Simulation summary

Calculations on F6 Fr2 Th1 (Immm) with DFT-r2SCAN yield an average volume per atom of 22.8 Å³/atom. Calculations on Cu2 Sr1 Zn1 (Pmmn) with DFT-r2SCAN yield a magnitude of e²qQ/h at the Cu site of 30.6 MHz, a highest NQR transition frequency for Cu of 15.4 MHz, a V$_{zz}$(Zn) of 6.08 ×10²¹ V/m², an electric field gradient asymmetry η at the zinc nucleus of 0.35, a magnitude of e²qQ/h at the Zn site of 17.9 MHz and a highest NQR transition frequency for Zn of 5.26 MHz. With DFT-r2SCAN, we obtain for Cu2 Y1 Zn10 (Fmmm) an Y 4d electron count per atom (filled states) of 3.0, a centre of gravity of the occupied Y 4d states with respect to the Fermi energy of -2.10 eV, a Cu 3d electron count per atom (filled states) of 9.8, a centre of gravity of the occupied Cu 3d states with respect to the Fermi energy of -3.36 eV, a Zn 3d electron count per atom (filled states) of 10 and a centre of gravity of the occupied Zn 3d states with respect to the Fermi energy of -7.63 eV. Calculations on O3 Pb2 Rb2 (I2$_1$3) with DFT-r2SCAN yield a CBM effective mass of 0.73 m_e.